Formula, System, Functional, Remark, Result
alpha-GaN, "Mo_i, charge +3, spin 3/2, about Cs symmetry, nucleus: Mo with 6 N at 2.04 to 2.45 Å and 5 Ga at 2.44 to 2.69 Å, part of the defect and with the most spin", r2SCAN on HSE06 geometries, not checked against measurements, quadrupole coupling eQVzz/h of ⁹⁵Mo 0.95 MHz
4H-SiC, "Mo_i, 4H polytype, charge +3, spin 3/2, about C3v symmetry, nucleus: Mo with 6 C at 2.11 to 2.32 Å and 6 Si at 2.27 to 2.56 Å, part of the defect and with the most spin", DFT-HSE06, not checked against measurements; the ground state is unsure, quadrupole coupling eQVzz/h of ⁹⁵Mo -1.04 MHz; field-gradient asymmetry η 0.00